U3ReO12 in Im-3m / r2SCAN / volume per atom: 16.9 Å³/atom